1. SnTiSSe3 [Cm], 2D form, 3 layers: optB86b-vdW DOS near EF (about ±0.2 eV) 0.229 states/eV per atom
2. CoSBr [Pmmn], 2D form, 1 layer: vdW-DF-cx (remark: doubtful: differences from other cells or methods may come from unequal k-meshes, smearings or other settings) DOS near EF (about ±0.2 eV) 0.357 states/eV per atom
3. SnSi2CGe2 (100) [Imm2], 5.4 Å film: GGA-PBEsol DOS near EF (about ±0.2 eV) 0.312 states/eV per atom
4. MgSi (010) [P-1], 11.5 Å film: r²SCAN DOS near EF (about ±0.2 eV) 0.191 states/eV per atom
5. MgFeB4 [P6/mmm], (11-20) surface, 4.5 Å film: GGA-PBE DOS near EF (about ±0.2 eV) 0.390 states/eV per atom, spin polarization near the Fermi level 12.13 %, highest spin moment of any atom 0.491 Bohr magnetons
6. VHfS4 [P2/m], 2D form, 1 layer: optB88-vdW DOS near EF (about ±0.2 eV) 0.473 states/eV per atom, spin polarization near the Fermi level 89.03 %, highest spin moment of any atom 1.044 Bohr magnetons
7. fcc calcium metal (110) [Fm-3m], 5.9 Å film: GGA-PBE DOS near EF (about ±0.2 eV) 1.624 states/eV per atom
8. Zr2HfN3 (10-10) [P-3m1], 5.5 Å film: vdW-DF-cx DOS near EF (about ±0.2 eV) 0.477 states/eV per atom
9. AlPt, (001)-oriented film, about 10 Å thick, with Ga for the outermost Al: WC DOS near EF (about ±0.2 eV) 0.279 states/eV per atom
10. CuPt (10-11) [R-3m], 6.9 Å film: r²SCAN DOS near EF (about ±0.2 eV) 0.777 states/eV per atom
11. MoPt2-type Ni2V (001), 11.3 Å film: GGA-PBE DOS near EF (about ±0.2 eV) 1.196 states/eV per atom
12. ditantalum carbide, (10-10)-oriented film, about 8 Å thick, with W for the outermost Ta: GGA-PBEsol DOS near EF (about ±0.2 eV) 0.640 states/eV per atom